DFT results

Sc3Zr6Ga2Ge6Te in #115
functional: r2SCAN+rVV10
Wulff shape elongation: 1
equilibrium morphology flatness: 5.04
largest {hkl} Wulff area fraction: 71 %
weighted surface energy of the Wulff shape: 0.62 J m-2
formation energy of a 5-nanometer particle: -0.783 eV/atom
sphericity of the Wulff shape: 0.60

Ba7Zn2In4Sn6Br2 in R3m
functional: r2SCAN+rVV10
Wulff shape elongation: 1
equilibrium morphology flatness: 5.17
largest {hkl} Wulff area fraction: 75 %
weighted surface energy of the Wulff shape: 0.27 J m-2
formation energy of a 5-nanometer particle: -0.803 eV/atom

Cd3BeTe4 in P-43m
functional: r2SCAN+rVV10
Wulff shape elongation: 1
equilibrium morphology flatness: 1
largest {hkl} Wulff area fraction: 98 %
weighted surface energy of the Wulff shape: 0.39 J m-2
formation energy of a 5-nanometer particle: -0.373 eV/atom
sphericity of the Wulff shape: 0.91

Hf3BN2 in Immm
functional: r2SCAN
Wulff shape elongation: 1.01
equilibrium morphology flatness: 1.01
weighted surface energy of the Wulff shape: 1.67 J m-2
formation energy of a 5-nanometer particle: -1.379 eV/atom
sphericity of the Wulff shape: 0.81

Zr6ON in #155
functional: r2SCAN
Wulff shape elongation: 1.02
equilibrium morphology flatness: 1
weighted surface energy of the Wulff shape: 1.89 J m-2
formation energy of a 5-nanometer particle: -1.008 eV/atom
sphericity of the Wulff shape: 0.96

Ti29N31 in #2
functional: r2SCAN
Wulff shape elongation: 1
equilibrium morphology flatness: 1
largest {hkl} Wulff area fraction: 33 %
weighted surface energy of the Wulff shape: 1.47 J m-2
formation energy of a 5-nanometer particle: -1.769 eV/atom
sphericity of the Wulff shape: 0.81

CsSr2LaRu4Ir4Si4As4 in #99
functional: r2SCAN
Wulff shape elongation: 1
equilibrium morphology flatness: 3.99
largest {hkl} Wulff area fraction: 66 %
weighted surface energy of the Wulff shape: 0.70 J m-2
formation energy of a 5-nanometer particle: -0.674 eV/atom
sphericity of the Wulff shape: 0.68

ordered Sr0.5Ca0.5YCoRuSi2 in #99
functional: r2SCAN
Wulff shape elongation: 1
equilibrium morphology flatness: 3.62
largest {hkl} Wulff area fraction: 64 %
weighted surface energy of the Wulff shape: 0.77 J m-2
formation energy of a 5-nanometer particle: -0.500 eV/atom
sphericity of the Wulff shape: 0.71

ScHf3N4 in #221
functional: r2SCAN
Wulff shape elongation: 1
equilibrium morphology flatness: 1
largest {hkl} Wulff area fraction: 100 %
weighted surface energy of the Wulff shape: 1.62 J m-2
formation energy of a 5-nanometer particle: -1.833 eV/atom
sphericity of the Wulff shape: 0.81

hexagonal dysprosia
functional: r2SCAN
Wulff shape elongation: 1
equilibrium morphology flatness: 1.16
largest {hkl} Wulff area fraction: 62 %
weighted surface energy of the Wulff shape: 1.10 J m-2
formation energy of a 5-nanometer particle: -3.743 eV/atom
sphericity of the Wulff shape: 0.90

Na2Li9Ti19WB48 in #160
functional: r2SCAN
Wulff shape elongation: 1
equilibrium morphology flatness: 11.65
largest {hkl} Wulff area fraction: 85 %
weighted surface energy of the Wulff shape: 0.59 J m-2
sphericity of the Wulff shape: 0.40

Pa2GeO6 in P-1
functional: r2SCAN
Wulff shape elongation: 1.23
equilibrium morphology flatness: 11.51
largest {hkl} Wulff area fraction: 86 %

ordered In0.5Ga0.5Bi in #122
functional: r2SCAN+rVV10
Wulff shape elongation: 1
equilibrium morphology flatness: 1.02
largest {hkl} Wulff area fraction: 47 %
weighted surface energy of the Wulff shape: 0.48 J m-2
formation energy of a 5-nanometer particle: 0.118 eV/atom
sphericity of the Wulff shape: 0.95

Hf2TiO6 in P42/mnm
functional: r2SCAN
Wulff shape elongation: 1.48
equilibrium morphology flatness: 1
largest {hkl} Wulff area fraction: 60 %
weighted surface energy of the Wulff shape: 1.13 J m-2
formation energy of a 5-nanometer particle: -3.479 eV/atom
sphericity of the Wulff shape: 0.88

Hf2ZrGe3Sb2Te in #62
functional: r2SCAN+rVV10
Wulff shape elongation: 1.05
equilibrium morphology flatness: 1.04
largest {hkl} Wulff area fraction: 33 %
weighted surface energy of the Wulff shape: 1.29 J m-2
formation energy of a 5-nanometer particle: -0.416 eV/atom
sphericity of the Wulff shape: 0.95

LaCu3O4 in #223
functional: r2SCAN
Wulff shape elongation: 1
equilibrium morphology flatness: 1
largest {hkl} Wulff area fraction: 100 %
weighted surface energy of the Wulff shape: 0.75 J m-2
formation energy of a 5-nanometer particle: -1.507 eV/atom
sphericity of the Wulff shape: 0.95